DFT results

RhPtIn2 (P4/mmm) by r²SCAN -> real permittivity ε′ at 633 nm -1.3, ε_2 at 633 nm 10